Simulation summary

Task: estimate the HSE06 result for InHg2CuS4 (Cm) (remark: doubtful: it includes the strain energy of another functional's geometry).
Answer: E_form -0.39 eV atom⁻¹

Q: What does HSE06+D3(BJ) give for C3H20N4Se10 (Fmm2)?
A: The E_form is -0.06 eV atom⁻¹.

Q: What does SevenNet-0 (machine-learned potential) give for AgRh5 (Cmmm)?
A: The E_form is 0.17 eV atom⁻¹.

Task: estimate the OFR2 result for La2NiCu (P4/mmm) (remark: doubtful: it includes the strain energy of another functional's geometry).
Answer: E_form -0.16 eV atom⁻¹

Q: What does HSE06 give for AgLi8 (I4/mmm) (remark: doubtful: it includes the strain energy of another functional's geometry)?
A: The E_form is -0.05 eV atom⁻¹.

Q: What does r2SCAN give for PbMgZn2Te4 (P3m1)?
A: The E_form is -0.58 eV atom⁻¹.

Task: estimate the HSE06 result for ZrMnPd6 (P4/mmm).
Answer: E_form -0.80 eV atom⁻¹

Q: What does r²SCAN+rVV10 give for MoRu5Si4 (P4/mmm) (remark: doubtful: it includes the strain energy of another functional's geometry)?
A: The E_form is -0.55 eV atom⁻¹.

Task: estimate the AM05 result for Ni5Rh4Ru (P3m1) (remark: doubtful: it includes the strain energy of another functional's geometry).
Answer: E_form 0.10 eV atom⁻¹

Task: estimate the rVV10 result for Sn4H8N2S2 (C2/c).
Answer: E_form 0.23 eV atom⁻¹

Q: What does PBEsol give for GaCa2Se4 (P21/c)?
A: The E_form is -1.31 eV atom⁻¹.

Task: estimate the r2SCAN result for RhCoHf2 (P4/mmm).
Answer: E_form -0.60 eV atom⁻¹

Q: What does BLYP give for Pb5Se6 (C2/m) (remark: doubtful: it includes the strain energy of another functional's geometry)?
A: The E_form is -0.47 eV atom⁻¹.

Q: What does HSE06 give for Cu3NiPd (C2/c) (remark: doubtful: it includes the strain energy of another functional's geometry)?
A: The E_form is -0.01 eV atom⁻¹.

Task: estimate the BLYP result for AlCu3S4 (I-42m) (remark: doubtful: it includes the strain energy of another functional's geometry).
Answer: E_form -0.60 eV atom⁻¹

Task: estimate the optB86b-vdW result for Al5Mn2V (I4/mmm) (remark: doubtful: it includes the strain energy of another functional's geometry).
Answer: E_form -0.25 eV atom⁻¹

Q: What does AM05 give for AlPdZr (Imma)?
A: The E_form is -0.74 eV atom⁻¹.

Q: What does r2SCAN give for PdPt2Si2 (P4/mbm)?
A: The E_form is -0.50 eV atom⁻¹.

Task: estimate the r2SCAN result for HgMgSe2 (P-4m2).
Answer: E_form -0.85 eV atom⁻¹

Q: What does SevenNet-0 (machine-learned potential) give for Al4Ta2Zr (I4/mmm)?
A: The E_form is -0.33 eV atom⁻¹.

Task: estimate the SevenNet-0 (machine-learned potential) result for Ag2ZnCl4 (Aem2).
Answer: E_form -0.80 eV atom⁻¹

Q: What does r2SCAN give for ZnCdSe2 (P3m1)?
A: The E_form is -0.77 eV atom⁻¹.

Task: estimate the PET-OMAD-S (machine-learned potential) result for Pt2HfNbSe8 (C2/m) (remark: doubtful: it includes the strain energy of another functional's geometry).
Answer: E_form -0.72 eV atom⁻¹

Q: What does PBEsol give for Sn2Pb2SeS3 (I4/mmm)?
A: The E_form is -0.49 eV atom⁻¹.

Q: What does AM05 give for Al2NiCo2 (R3m) (remark: doubtful: it includes the strain energy of another functional's geometry)?
A: The E_form is -0.35 eV atom⁻¹.

Q: What does LDA give for KBaAs (P-62m) (remark: doubtful: it includes the strain energy of another functional's geometry)?
A: The E_form is -0.79 eV atom⁻¹.

Task: estimate the PBEsol result for SnAuSc (P-6m2).
Answer: E_form -0.68 eV atom⁻¹

Q: What does RPA@r²SCAN give for SnMg3SrN4 (Cm)?
A: The E_form is -0.73 eV atom⁻¹.

Q: What does MACE-MPA-0 (machine-learned potential) give for AgPd4Re (Pmmm)?
A: The E_form is 0.02 eV atom⁻¹.

Q: What does rev-vdW-DF2 give for B3N2P (Fmm2)?
A: The E_form is -0.57 eV atom⁻¹.

Q: What does r2SCAN give for RbCs3O2 (P-4m2)?
A: The E_form is -1.04 eV atom⁻¹.

Q: What does PBEsol give for Y4GeAsSe2 (P2/m)?
A: The E_form is -1.64 eV atom⁻¹.